Simulation summary

| Crystal | Space group | System | Method | Remark | Isotropic hyperfine coupling A$_{iso}$ of the ⁷³Ge nucleus [MHz] | Uniaxial part (A∥ − A$_{iso}$)/2 of the Ge-73 hyperfine tensor [MHz] |
|---|---|---|---|---|---|---|
| diamond-cubic Ge | - | substitutional Hg, at the measured lattice, charge 0, spin 1, about C3v symmetry, nucleus: Ge with 4 Ge at 2.42 to 2.45 Å, 4.1 Å from the atom with the most spin, mean of 3 alike | DD-PBE0 on HSE06 geometries | the ground state is unsure; probably depends on the cell's size; sensitive to the k-mesh; the isotropic part lacks core polarization | 0.78 | -0.24 |
| rutile GeO$_2$ | No. 136 | Os substitutional on Ge, charge +1, spin 3/2, about D2h symmetry, nucleus: Ge with 6 O at 1.85 to 1.90 Å, 3.47 Å from the atom with the most spin, mean of 4 alike | PBEsol on HSE06 geometries | the ground state is unsure; not a gapped ground state in this method; the isotropic part lacks core polarization | -1.59 | -0.14 |